Calculated properties

r²SCAN run on Y2VPt9 [P4/mmm] finished: NN Pt–Pt separation = 2.73 Å, first-neighbor distance r(V–Pt) = 2.73 Å, first-neighbor distance r(Y–Pt) = 2.85 Å